DFT (PBEsol) predicts that CuAl$_{4}$ (001) [Immm] (14.0 Å slab) has a mean nearest-neighbor separation of 2.701 Å, a height difference between the highest and lowest nuclei in the film of 12.39 Å and a shortest interatomic distance d$_{min}$ of 2.654 Å. Experimentally, In (phase not stated) has a mean surface energy of 0.674 J/m² (high temperature, printed temperature unit doubtful). r2SCAN meta-GGA gives In (111) [Im$\bar{3}$m] (8.8 Å slab) (remark: doubtful: it includes the strain energy of another functional's geometry) an E$_{surf}$ of 0.36 J/m².